Computed values

r2SCAN+rVV10//rev-vdW-DF2 predicts that the decomposition of adsorbed Ru(acac)3 to adsorbed Ru(acac)2 and adsorbed acetylacetonate on the ruthenium (0001) surface precovered with 12.6 silicon atoms per square nanometer (1.59 nm² cell, acac: acetylacetonate) (remark: the same calculation in rev-vdW-DF2 missed its lab check on clean surfaces' barriers; the layer has a lower arrangement that the search missed; the search may have missed a lower arrangement of the layer; the path may rise further; only an estimate, as no saddle converged) has an energy of the transition state relative to the gas-phase reactant of -0.34 eV.
RPBE//rev-vdW-DF2 predicts that the reaction Mo((CH3)3CN)2(N(CH3)2)2* → Mo(CH3C(CH2)(CH3)N)((CH3)3CN)(N(CH3)2)2* + H* on Mo(321) precovered with 3.0 N(CH3)2 per nm² (simulation cell of 1.67 nm² in the surface plane) (remark: any barrier to entering the layer is left out) has an energy of the transition state relative to the gas-phase reactant of 6.38 eV.